Computed values

formula	space group	case	functional	theoretical band gap [eV]
Cs2Tl3I5	C2/m	-	r²SCAN	3.06
As4Te3S3	Cm	-	MGGAC	1.12
GaMgNO	No. 29	(100) surface, 8.4 Å thick film	r2SCAN+SOC	2.10
Pd$_2$RhV$_2$	No. 139	(001) surface, 9.4 Å thick film	vdW-DF3-opt1	0.00